DFT results

We ran hybrid DFT (HSE06) on a sheet of InGaSe2 (-1.5% biaxial strain in its plane) and found that its calculated band-gap energy is 2.58 eV.

We ran DFT (PBEsol) on Fe3NiO6 (space group #146) (remark: doubtful) and found that its ρ is 6.232 g cm⁻³, its mean distance to the closest neighbouring atom is 1.872 angstrom, its lattice parameter along the a axis is 4.767 angstrom, its c is 13.09 angstrom and its ⟨dNN⟩ (Ni site, 6-fold coordination) is 1.968 angstrom.

We ran HSEsol on NbVO4 (space group #65) and found that its magnetic moment is 0.33 Bohr magnetons per atom.

We ran DFT-LDA on a 2D form of ZrSSe and found that its calculated band-gap energy is 0.74 eV.